| compound | symmetry | case | functional | remark | result | expt. |
|---|---|---|---|---|---|---|
| boron replacing a dangling-bond silicon atom back-bonded to three silicon atoms close to the Si(001)–Si2N2O interface | - | 1.0 Å into the Si from interface 2 | TASK | one site in one model; shallow levels aren't counted | stable charge with the Fermi level at the VBM of Si 0.00 e; stable charge with the Fermi level at the CBM of Si -1 e | - |
| amorphous In-Zn-O with In:Zn = 5:1 | - | O atom (neighbours Zn at 1.99 Å (which has 4 O), In at 2.17 Å (6 O), In at 2.22 Å (5 O), In at 2.23 Å (6 O)), defect-free, quenched sample 3, 1 eV broadening, energy scale calibrated to ZnO's measured peak | r²SCAN with a full core hole | not checked against measurements; a learned potential made the glass | peak cross-section of the O K-edge absorption (1st of 3 peaks) 1.02 Mb; peak cross-section of the O K-edge absorption (2nd of 3 peaks) 0.72 Mb; peak cross-section of the O K-edge absorption (3rd of 3 peaks) 0.76 Mb | - |
| Ge interstitial in a-Ta2O5 | - | charge +1, Fermi level at mid-gap, mean over cells' lowest sites | DD-PBE0 on r²SCAN geometries | not checked against measurements; a learned potential made the glass; charge or spin leaves the guest in some cells | solution energy (against a free Ge atom) -2.98 eV | - |
| amorphous indium gallium zinc oxide with an atomic ratio of In:Ga:Zn = 1:2:1 | - | O atom (bonded to 2 In and 1 Ga at 1.85 to 2.09 Å), defect-free, quenched sample 5 | HSE06 on r²SCAN geometries | such values missed their lab check; a learned potential made the glass | quadrupole coupling C_Q of ¹⁷O 4.51 MHz | - |
| splitting of surface-bound CH2CHNH2 into surface-bound CHCHNH2 and one hydrogen adatom on the nickel/silicon-terminated (010) face of NiSi (b the shortest axis, c the longest) | - | - | rev-vdW-DF2 | - | C-H distance in the transition state (breaking bond) 1.79 Å; magnitude of the transition state's imaginary frequency (rigid slab) 683 cm-1; net Bader charge on the adsorbate in the transition state -1.39 e; zero-point correction to the forward barrier -0.19 eV | - |
| hexagonal Co | P6_3/mmc | (40-41)-oriented surface, unreconstructed, terrace ending in a close pair of planes, vicinal to (10-10), second lowest-energy edge termination in PBEsol, whose least coordinated atom is Co with 6 neighbours | r²SCAN+rVV10 on rescaled PBEsol geometries | not checked against measurements | work function 4.58 eV | Co (phase not stated): work function = 5 eV (clean surface in vacuum) |
| tetragonal N5Ta4 | I4/m | C interstitial, most stable site, C next to 1 N, host N displaced off the lattice sites, C taken from diamond | r²SCAN+rVV10 on rescaled r²SCAN geometries | not checked against measurements | solution energy (without zero-point energy) 3.01 eV | - |
| β-Si3N4(0001) with 6.0 OH and 6.0 NH per nm² | - | etch step (*N)2(*NH)SiF + HF(g) → (*N)(*NH)SiF2 + *NH (HF breaking the Si-N back bond (to *N)), 1.50 nm² cell | rev-vdW-DF2//r²SCAN+rVV10 | r2SCAN+rVV10 missed its lab check on barriers; a higher saddle may lie on the way; the saddle may be that of another motion; the surface is metastable, as it has a lower form | activation barrier (from the adsorbed state) 1.28 eV | - |
| amorphous Ga-Zn-O with Ga:Zn = 1:2 | - | O atom (neighbours Zn at 1.93 Å (which has 4 O), Zn at 1.94 Å (4 O), Zn at 1.96 Å (4 O), Zn at 2.05 Å (5 O); 2.56 Å from the defect) at an O vacancy (charge 0; the missing O was bonded to 1 Ga and 3 Zn; nearest metals Ga at 1.4 Å, Zn at 1.6 Å, Zn at 2.2 Å, Zn at 2.3 Å and Zn at 3.2 Å), 1 eV broadening, energy scale calibrated to ZnO's measured peak | LAK with a full core hole on r²SCAN geometries | such values missed their lab check; a learned potential made the glass | onset of the O K-edge absorption (where the cross-section reaches 0.25 Mb) 532.04 eV; centroid of the O K-edge absorption (over 528 to 548 eV) 538.77 eV; peak energy of the O K-edge absorption (1st of 2 peaks) 535.4 eV; peak energy of the O K-edge absorption (2nd of 2 peaks) 544.5 eV | - |
| saddle point for the gas-phase VCl4 + H2O2 → V(OOH)Cl3 + HCl protonolysis reaction | - | doublet path | ωB97X-D3(BJ) | - | V-Cl distance (breaking bond) 2.54 Å; V-Cl Mayer bond order (breaking bond) 0.58; H-O distance (breaking bond) 1.26 Å; H-O Mayer bond order (breaking bond) 0.38; V-O distance (forming bond) 1.99 Å; V-O Mayer bond order (forming bond) 0.95 | - |
| ZB AlN containing 12.5% strontium and 12.5% germanium (cation basis) | - | stress-free, one quasi-random Al36Sr6Ge6N48 cell | DFT (LDA) | not checked against measurements | energy relative to the wurtzite phase 29.9 meV per formula unit | - |
| tetragonal Al3Ta | I4/mmm | D022 structure, under a constant hydrostatic tension of 2 GPa, in tension along [100], other stresses relaxed, stress and strain counted from the hydrostatic state | DFT (r2SCAN) | not checked against measurements; in r2SCAN an instability sets in before the peak | ideal tensile strength (first peak of the true stress) 22.6 GPa; engineering tensile strain at the peak stress 15 % | - |
| α-cristobalite SiO2(101) with a single-silanol surface concentration of 4.9 × 10¹⁴ cm⁻² | - | reaction Si-O-H* + AlMe3 → Si-O-AlMe2* + CH4 (next cycle's ligand exchange; following O-H* + SiCl4 → O-SiCl3* + HCl and then O-SiCl3* + H2O → O-SiCl2(OH)* + HCl and then O-SiCl2(OH)* + H2O → O-SiCl(OH)2* + HCl and then O-SiCl(OH)2* + H2O → O-Si(OH)3* + HCl; the grafted Si is bonded to one O of the surface), 1.63 nm² cell | RPBE//r²SCAN+rVV10 | not checked against measurements | adsorption energy before reaction (negative if bound) -0.30 eV; reaction energy (from the separated reactants to the separated products) -1.26 eV; reaction energy (from the separated reactants to the separated products, at the best site found) -1.93 eV; reaction energy (from the separated reactants to the adsorbed products, before desorption) -1.42 eV; desorption energy of the gaseous product 0.16 eV | - |
| amorphous In3GaZn2O8 with an amorphous Al2O3 overlayer | - | O atom (bonded to 1 Al at 1.73 Å, 1 Zn at 1.94 Å and 1 In at 2.06 Å; 2.8 Å from the defect's centre; 0.2 Å into the amorphous In3GaZn2O8 from the interface) at an O vacancy with added H (charge +1; 0.8 Å into the amorphous In3GaZn2O8 from the interface) in a stack | r²SCAN ΔSCF on HSE06 geometries | atoms' shifts narrowly missed their lab check; one small model of the interface | core-level O 1s binding-energy shift (relative to the same atom without the defect) 0.13 eV | - |
| hexagonal BN | - | C substituting for B next to N on the B site, at the measured lattice, charge -1, atom: C with 3 N at 1.28 to 1.42 Å, part of the defect | DFT (r2SCAN) | - | Bader charge of C (ground state) 1.58 e | - |
| cubic Y2O3 | Ia-3 | F on O's site, net spin 0 μB at charge +1 and 1 μB at charge 0 | HISS | from an extrapolated curve; such values missed their lab check | relaxation energy (charge 0, from the geometry of charge +1) 1.40 eV; Huang Rhys factor (charge 0, from the geometry of charge +1) 37 | - |
| gas-phase abstraction pathway from Ga(C2H5)3 + NH2 to Ga(C2H4)(C2H5)2 + NH3 | - | - | ωB97X-D3(BJ) | - | activation entropy at 298 K and 1 bar (from separated reactants, doublet path) -165.9 J/(mol K); zero-point contribution to the activation enthalpy (from separated reactants, doublet path) 3.9 kJ/mol | - |
| GaN | - | P substituting for N next to a Ga vacancy, net spin 0 μB at charge -1 and 1 μB at charge -2 | DD-r²SCAN + one-dimensional multiphonon theory with HSE06 coupling | the same atoms are lower as another defect; a lower electronic state was found; such values missed their lab check badly, and real capture can be far faster | direct multiphonon capture cross-section at 300 K (electron capture at charge -1) 2.3e-18 cm² | - |
| NiSi2 | Fm-3m | randomly placed F atoms on Si sites, 2.9 per 100 lattice sites, or 4% of the Si sites | r²SCAN on PBEsol geometries | many defects may have changed form on relaxing; not fully relaxed | density of states at the Fermi level 0.24 states/(eV atom) | - |
| amorphous indium gallium zinc oxide with an atomic ratio of In:Ga:Zn = 2:1:1 | - | O atom (bonded to 1 In and 2 Ga; 3.31 Å from the defect) at an O vacancy holding one H (charge -1; as H on metal; the missing O was bonded to 1 Ga and 2 Zn; nearest metals Zn at 1.6 Å, Ga at 1.6 Å, Zn at 2.6 Å, Zn at 2.7 Å and Zn at 3.4 Å) | HSE06 on r²SCAN geometries | such values missed their lab check; a learned potential made the glass; it may ionize in a larger cell; metals trap two of the electrons, and in HSE06 such forms are almost never as stable as charge +1 | quadrupole coupling C_Q of ¹⁷O 5.29 MHz | - |
| the reaction N2H4* → NH2NH* + H* on Ir(111) precovered with 1.9 hfac per nm² | - | 1.61 nm² cell, hfac: hexafluoroacetylacetonate | harmonic transition-state theory on r²SCAN+rVV10//rev-vdW-DF2 | the same calculation in rev-vdW-DF2 missed its lab check on clean surfaces' barriers; the barrier may be too high, as the path starts above the reactants' lowest state | log10 of the forward rate constant in s⁻¹ (200 °C) 1.0; log10 of the forward rate constant in s⁻¹ (300 °C) 3.2; log10 of the forward rate constant in s⁻¹ (400 °C) 4.7; log10 of the backward rate constant in s⁻¹ (300 °C, per site at unit coverages) 3.2 | - |
| orthorhombic Si2Ti | Fddd | bound Ar–vacancy pair, with the vacancy on the Ti site, | PBEsol on rescaled r²SCAN geometries | not checked against measurements; the small cell strains the interstitial, raising its energy | log10 of the vacancies per host atom needed to trap half of the Ar (100 °C) -45.8; log10 of the vacancies per host atom needed to trap half of the Ar (400 °C) -25.8; log10 of the vacancies per host atom needed to trap half of the Ar (800 °C) -16.4 | - |
| the product complex of the gas-phase ligand exchange Ni(acac)2 + SiCl4 → Ni(acac)Cl + SiCl3OC(CH3)(CHC(CH3)(O)) | - | triplet; acac: acetylacetonate | r²SCAN-D4//ωB97X-D3(BJ) | not checked against measurements; a ground state's spin is unsure | enthalpy at 298 K relative to the separated reactants -31.5 kJ/mol | - |
| aqueous half-reaction [SbF4(OH)2]⁻ + 2 H⁺ + 2 e⁻ ⇌ [SbF4(H2O)]⁻ + H2O | - | - | ωB97M-V/C-PCM//B3LYP-D4 with no outer waters | the same calculation in ωB97M-V/SMD missed its lab check | standard reduction potential vs SHE 0.46 V | - |
| initially bare diamond(100), with symmetric dimers (2×1), after adsorbing 7.9 Cl per nm² | - | reaction HCl(g) → Cl(surface) + 1/2 H2(g), 1.01 nm² cell | r²SCAN+rVV10 | this method missed its lab check on metals; r2SCAN+rVV10's magnetism here may be an artefact | mean reaction energy (from zero up to this coverage) -1.21 eV | - |
| reaction Zr(CH3O)(MeCp)2(CH2)* → Zr(CH3O)(MeCp)2* + CH2* on Si-terminated ZrSi2(021) (axes c < a < b) | - | - | RPBE//rev-vdW-DF2 | - | activation barrier from the adsorbed reactant 0.92 eV | - |
| α-Al2O3 | R-3c | Ca substituting for Al next to Hf substituting for Al, charge -1, spin 1/2, about C3 symmetry, nucleus: Al with 6 O at 1.84 to 2.01 Å, 3.52 Å from the atom with the most spin, mean of 3 alike | r²SCAN on HSE06 geometries | - | quadrupole coupling eQVzz/h of ²⁷Al -4.15 MHz; net spin on the atom (in its Voronoi cell) 0.001 electrons | - |
| Ca/Mo co-substituted Pca2₁ ZrO2 (Ca on 6.25% of cation sites, Mo on 6.25% of cation sites) | - | stress-free, one quasi-random Zr28Ca2Mo2O64 cell, uniform polarization reversal through the tetragonal structure | DFT (PBEsol) | not checked against measurements | energy of the reversed state relative to the start, with the dopants left in place -7.5 meV per formula unit; spontaneous polarization (half the charge switched along c) 52.9 μC/cm² | - |
| O vacancy near an interface of the HfO2/SiO2/Si(001) stack | - | 2.8 Å into the amorphous HfO2 from interface 3, the second interface of SiO2 with HfO2, at a site bonded to 4 Hf, Fermi level at the VBM of Si, against O2 molecules | DFT (r2SCAN) | one site in one model; not checked against measurements | formation energy (charge 0) 6.50 eV | - |
| amorphous InGaZnO4 (cooled at 3 K/ps) | - | O atom (bonded to 1 In and 3 Zn; 3.03 Å from the defect) at an O vacancy with one H 3.6 Å away (charge -1; as H on metal; the missing O was bonded to 2 In and 1 Zn; the metals nearest to the vacant site are Zn at 1.4 Å, Ga at 1.5 Å, In at 2.4 Å, Zn at 2.9 Å and Zn at 3.5 Å) | DFT (r2SCAN) | such values missed their lab check; a learned potential made the glass; metals trap two of the electrons, and in HSE06 such forms are almost never as stable as charge +1 | quadrupole coupling C_Q of ¹⁷O -2.49 MHz; field-gradient asymmetry η 0.42 | - |
| short-circuited Ru(0001)/Pca2_1-HfO2(111)/Ru(0001) heterostructure | - | 6 cation planes thick, hcp Ru strained to fit the film, abrupt single-domain model, polarization counted from cubic fluorite, with 1 O removed for each outermost cation at its top interface, polarized toward the top interface | PBEsol on r²SCAN+rVV10 geometries | not checked against measurements; includes any change in the interface's reconstruction | energy change from the stoichiometric interface (relative to O2 at 0 K, uncorrected) 4.09 eV per O removed | - |
| CHCHCHCHCH adsorbed on Pt(111) | - | - | rev-vdW-DF2 | this method missed its lab check | formation energy (against CH4(g) and H2(g)) 4.28 eV | - |